First-principles data

When ClNZn2 [P3m1] is calculated with PBE+D3(BJ), the compression modulus is 48 GPa.
In experiments on Al2Ca (Fd-3m), the bulk modulus is 47 GPa. When Al2Ca [P6/mmm] (initially P6/mmm) is calculated with vdW-DF-cx, the compression modulus is 50 GPa.
When Bi2TiCrO8 [I-4] is calculated with PET-MAD-S 1.6 (machine-learned potential), the compression modulus is 124 GPa.
When C6Si5Sn [P3m1] is calculated with GFN1-xTB (tight binding), the compression modulus is 200 GPa.
Measurements on PbWO4 (I41/a) find a bulk modulus of 64 GPa (scheelite, 298 K, isothermal, K' fixed at 4, high-pressure X-ray diffraction). We ran r²SCAN+rVV10 on scheelite-type PWO and found that its compression modulus is 81 GPa.
Experimentally, GaAs (F-43m) has a bulk modulus of 75 GPa (cubic). We ran PBE+rVV10L on zinc-blende gallium arsenide [F-43m] and found that its compression modulus is 64 GPa.
We ran PBE on Pb3Sr [Pm-3m] and found that its compression modulus is 35 GPa.
We ran PET-OMat-S (machine-learned potential) on LiScCo4Se8 [F-43m] and found that its compression modulus is 70 GPa.
When Mg2YCAs [P4mm] is calculated with PBEsol (remark: doubtful: it relaxed to a cell whose proportions differ from the given one's by over 8%), the compression modulus is 79 GPa.
We ran PET-OMAD-S (machine-learned potential) on Al6Cu2Ru [I4/mmm] and found that its compression modulus is 108 GPa.
We ran PBEsol on LiCuIBr [P3m1] and found that its compression modulus is 29 GPa.
We ran PBEsol on PbSi7 [Pm] and found that its compression modulus is 79 GPa.
When ordered Ga0.5Al1.5S3 [R3] is calculated with PET-OMat-S (machine-learned potential), the compression modulus is 92 GPa.
When Mg2SnPCl3 [P4/mmm] is calculated with PET-MAD-S 1.6 (machine-learned potential), the compression modulus is 51 GPa.
When ordered Cd0.25Mg0.75O [P-4m2] is calculated with MACE-MPA-0 (machine-learned potential), the compression modulus is 101 GPa.
We ran SevenNet-l3i5 (machine-learned potential) on Mg2Ge3O8 [P63mc] and found that its compression modulus is 146 GPa.
When AsGa3InN3 [Cm] is calculated with LDA, the compression modulus is 130 GPa.
When AgCu3O2 [R-3m] is calculated with MACE-MPA-0+D3(BJ) (machine-learned potential), the compression modulus is 91 GPa.
As measured, unstrained TiN (rock salt (B1), Fm-3m) has a bulk modulus of 288 GPa. When titanium nitride (TiN) [Fm-3m] (keeping the ZrN lattice) is calculated with MACE-MPA-0 (machine-learned potential), the compression modulus is 93 GPa.
When ordered Cd0.2Hg0.8Se [Imm2] is calculated with Stillinger-Weber (force field), the compression modulus is 52 GPa.
We ran SevenNet-l3i5 (machine-learned potential) on GaNO4 [P3221] and found that its compression modulus is 76 GPa.
We ran PBEsol on C3NTi4 [Pm-3m] and found that its compression modulus is 276 GPa.
When cadmium pyrovanadate (Cd2V2O7) [C2/m] is calculated with PET-MAD-S 1.6 (machine-learned potential), the compression modulus is 94 GPa.
We ran PBE on tin carbide (SnC) [Fm-3m] and found that its compression modulus is 134 GPa.
When CoMo2 [Fmmm] is calculated with MACE-MPA-0 (machine-learned potential), the compression modulus is 241 GPa.
In experiments on ScAlO3 (orthorhombic perovskite, Pnma), the bulk modulus is 218 GPa (298 K). We ran SevenNet-l3i5 (machine-learned potential) on ScAlO3 [Cm] and found that its compression modulus is 158 GPa.
Experimentally, CdTe (Fm-3m) has a bulk modulus of 68.7 GPa (6-coordinate, high-pressure phase). We ran PBEsol on B1 cadmium telluride and found that its compression modulus is 56 GPa.
We ran rVV10 on MoSeTe [P63mc] and found that its compression modulus is 46 GPa.
When CoFe7 [P-6m2] is calculated with MACE-MPA-0 (machine-learned potential), the compression modulus is 34 GPa.
We ran PET-MAD-S 1.6 (machine-learned potential) on AgCu2Sn [Pm] and found that its compression modulus is 100 GPa.
When O2Sc2Se [I4/mmm] is calculated with PBE, the compression modulus is 97 GPa.
We ran PET-OMat-S (machine-learned potential) on HfSnS4 [I41/a] and found that its compression modulus is 87 GPa.